{"formula": "α-cristobalite SiO2(101) at a hydroxyl coverage of 4.9 nm⁻² (one OH per silanol Si)", "case": "reaction O-H* + SiF4 → O-SiF3* + HF (first ligand exchange), 1.63 nm² cell", "xc": "HSE06-D3(BJ)//r2SCAN+rVV10", "remark": "not checked against measurements", "adsorption energy before reaction (negative if bound) [eV]": -0.31, "reaction energy (from the separated reactants to the separated products) [eV]": -0.01, "reaction energy (from the separated reactants to the separated products, at the best site found) [eV]": -0.05, "reaction energy (from the separated reactants to the adsorbed products, before desorption) [eV]": -0.33, "desorption energy of the gaseous product [eV]": 0.32}